r2SCAN gives the TaGaSn (112) surface (space group No. 129) an E_surf of 0.71 J m⁻².

r2SCAN gives the NaY₂BiS₂ (01-12) surface (space group No. 164) an E_surf of 0.45 J m⁻².

r2SCAN gives the CuBe₃ (10-10) surface (space group No. 194) an E_surf of 1.84 J m⁻².

r2SCAN gives the Cs₃W₂Si₂N₈ (110) surface (space group No. 122) an E_surf of 0.96 J m⁻².

r2SCAN gives the Zn₈Ga₄TaSb₃N₁₆ (130) surface (space group No. 1) an E_surf of 1.40 J m⁻².

r2SCAN gives the Y₄Mg₃Si₂ (20-3) surface (space group No. 10) an E_surf of 1.06 J m⁻².

r2SCAN gives the Al₃VN₄ (10-10) surface (space group No. 194) an E_surf of 2.15 J m⁻².

r2SCAN gives the AcCo₂Si₂ (100) surface (space group No. 14) (treated as non-magnetic) an E_surf of 1.55 J m⁻².

r2SCAN gives the (110) surface of TiNiZn2 (space group F-43m) (no spin) an E_surf of 1.79 J m⁻².

r2SCAN gives the RbCuZrS₃ (130) surface (space group No. 63) an E_surf of 0.38 J m⁻².

r2SCAN+rVV10 predicts that the KY₃O₄F₂ (01-12) surface (space group No. 164) has an E_surf of 0.92 J m⁻².

r2SCAN gives the (001) surface of MnNi2 (space group Immm) an E_surf of 2.30 J m⁻².

r2SCAN predicts that the manganese monogermanide (10-11) surface (space group No. 194) has an E_surf of 1.28 J m⁻².

r2SCAN+rVV10 gives the Rb₅Ba₄Ta₄O₁₆ (010) surface (space group No. 65) an E_surf of 0.07 J m⁻².

r2SCAN gives the β-cristobalite-type germanium oxide (101) surface (space group No. 122) an E_surf of 0.68 J m⁻².

r2SCAN predicts that the PdAlF₅ (001) surface (space group No. 15) (remark: may be polar) has an E_surf of 0.84 J m⁻².